First-principles data

ZrSn2O4 (P4/nmm) by DFT-HSE06 -> calculated band-gap energy 0.82 eV
rhombohedral chromium boride (CrB₂) (R3̄m) by DFT-r2SCAN -> density 5.23 g/cm3, energy relative to the most stable decomposition products 19 meV per atom, cohesion energy 5.62 eV/atom, DOS at the Fermi level 0.33 per eV per atom; vs measured: CrB2 (P6/mmm): density = 5.2 g/cm³ (ceramic, bulk density)
monoclinic barium manganese iridium oxide (Ba₃MnIr₃O₁₄) (Cm) by DFT-r2SCAN -> volume per atom 13.4 A^3/atom
trigonal MnO₇RuS (P3̄) by r²SCAN+U+rVV10 -> density 4.55 g/cm3, energy relative to the most stable decomposition products 84 meV per atom, DOS at the Fermi level 0.13 per eV per atom
Y2Cr3Si4 (Cmcm) by DFT-r2SCAN -> maximum on-site magnetic moment 2.88 μ_B, spontaneous magnetization 0.00 T, absolute value of the spin polarization at EF 0.00 %, FM stabilisation energy against the most favourable competing order -306 meV per magnetic atom
tetragonal vanadium oxide (V₃O₄) (I4₁md) by r²SCAN+U -> energy gain of the most stable altermagnetic configuration over the lowest non-altermagnetic one 3.0 meV per magnetic atom
tetragonal MgMn₃CoNi₃ intermetallic (P4/nmm) by DFT-r2SCAN -> ΔHf -0.23 eV/atom
tetragonal tantalum molybdenum oxide (TaMo₂O₆) (P4₂nm) by r²SCAN+U -> ΔHf -2.48 eV/atom
PO2 (Pnma) by r²SCAN+rVV10 -> bulk modulus B0 48 GPa
trigonal IrO₆RuTe (P312) by r²SCAN+rVV10 -> density 8.79 g/cm3, energy relative to the most stable decomposition products 215 meV per atom, cohesion energy 4.67 eV/atom, DOS at the Fermi level 0.25 per eV per atom
trigonal copper vanadium oxide (Cu₇V₂O₆) (P3̄) by r²SCAN+U (remark: the magnetic order is undecided) -> maximum on-site magnetic moment 0.85 μ_B, spontaneous magnetization 0.07 T, absolute value of the spin polarization at EF 18 %, FM stabilisation energy against the most favourable competing order 2.8 meV per magnetic atom
tetragonal Se₄SiZr (I4₁/acd) by r²SCAN+rVV10 -> density 4.93 g/cm3, energy relative to the most stable decomposition products 200 meV per atom, cohesion energy 4.44 eV/atom